DFT results

* amorphous In-Ga oxide (In:Ga = 2:1), Ga atom (bonded to 4 O; 3.55 Å from the defect) at an O vacancy holding one H (charge -1; as H on metal; the missing O was bonded to 2 In and 1 Ga; nearest metals Ga at 1.5 Å, In at 2.0 Å, In at 2.6 Å, In at 3.2 Å and Ga at 3.2 Å): r²SCAN (remark: not checked against measurements; a learned potential made the glass; it may ionize in a larger cell; metals trap two of the electrons, and in HSE06 such forms are almost never as stable as charge +1; without the cell's charged background, about 0.2 eV higher per unit of positive charge; with the core hole its sign may differ) initial-state Ga 1s binding-energy shift (relative to its element's mean in the defect-free film) 0.39 eV, initial-state Ga 1s binding-energy shift (relative to the same atom without the defect) 0.07 eV
* aqueous-phase intermediate in Si-Si bond oxidation of cluster SiH(SiH3)(OH)-SiH3 (silicon model) with H2SO5, 3 further explicit waters, etchant at 1 mol/L, its parts already together, multistep oxidation; at this point: adduct: B3LYP-D4/C-PCM Si-Si distance (bond to the leaving group) 2.348 Å
* Ni (Fm-3m), free-standing 0.73 nm thick (110) film, 6 atomic layers, 300 K, current along [001]: GGA-PBEsol (remark: not checked against measurements) ballistic conductance per width (Fermi level shifted by -0.2 eV) 11.2 G₀/nm, ballistic conductance per width (Fermi level shifted by -0.1 eV) 12.3 G₀/nm, ballistic conductance per width (Fermi level shifted by +0.1 eV) 13.6 G₀/nm, ballistic conductance per width (Fermi level shifted by +0.2 eV) 12.3 G₀/nm
* β-Si3N4(0001) with 6.0 OH and 6.0 NH per nm², etch step (*N)2(*NH)Si(OH) + HF(g) + NH3(g) → (*N)2(*NH)SiF + H2O(g) + NH3(g) (HF replacing OH, with NH3 as the proton's relay), 1.50 nm² cell: transition-state theory on r²SCAN+rVV10 (remark: this method missed its lab check on barriers; a higher saddle may lie on the way; a lower path may exist; a proton is already shared or passed in the adsorbed state; the saddle covers only a later part of the step; the surface is metastable, as it has a lower form) log10 of the rate constant of crossing the barrier in s⁻¹ (from the adsorbed state, 25 °C) -12.5, log10 of the rate constant of crossing the barrier in s⁻¹ (from the adsorbed state, 250 °C) -1.7, log10 of the rate constant of crossing the barrier in s⁻¹ (from the adsorbed state, 600 °C) 4.2